When Cu2Cr3SbSe8 [R-3m, No. 166] is calculated with GGA-PBEsol, the density of states N(E) averaged over approximately E_F ± 0.4 eV is 0.385 states/eV per atom, the spin polarization near the Fermi level is 39.06 % and the largest single-site spin moment (m_max) is 2.717 μ_B.
We ran HSE on a neutral carbon vacancy (site 1 of 2) in columbium carbide [P63/mmc, No. 194] (48-atom cell, Nb-rich) (remark: doubtful: it includes the strain energy of another functional's geometry) and found that its E_form is -0.78 eV.
In experiments on Mg0.5Zn0.5O (alloy), the band gap is 4.5 eV (film, metastable solid solution). When a neutral oxygen vacancy in ordered Mg0.5Zn0.5O [I-42d, No. 122] (under +0.75% of biaxial strain in the (001) plane, 32-atom cell) is calculated with SCAN+rVV10, the calculated max. energy gap near E_F is 1.959 eV and the calculated energy separation between the highest filled and lowest empty states is 1.959 eV.
When a neutral cobalt vacancy in nickel cobalt telluride (NiCo2Te4) [I41/amd, No. 141] (28-atom cell) is calculated with r²SCAN, the density of states N(E) averaged over approximately E_F ± 0.4 eV is 0.498 states/eV per atom.
We ran HSE12 on the (110) surface of Sc3Te4 [C2/m] (11.6 Å film) and found that its calculated band gap is 0.00 eV.
When the Ga2AlB2As5 (11-20) surface [R3m, No. 160] (5.6 Å film) is calculated with r²SCAN, the work function Φ is 5.24 eV.
We ran HSE on MgLaZnIn [F-43m] and found that its calculated band gap is 0.00 eV.
When neutral sulfur on the carbon site in Y4CNS2 [P-3m1, No. 164] (32-atom cell) is calculated with r²SCAN, the mean radial shift ⟨Δr⟩ of the defect's first neighbours (negative if inward) is 0.138 Å and the largest atomic shift in the host crystal is 0.138 Å.